Calculated properties

gas-phase ligand exchange Rh(acac)(cod) + AlCl3 → Rh(cod)Cl + Al(acac)Cl2, acac: acetylacetonate, cod: 1,5-cyclooctadiene / PW6B95-D3(BJ)//ωB97X-D3(BJ) (remark: not checked against measurements; a lower saddle may exist; a far lower saddle may exist) / transition-state enthalpy at 298 K (relative to the separated reactants, singlet path, step 2 of 2) -157.3 kJ/mol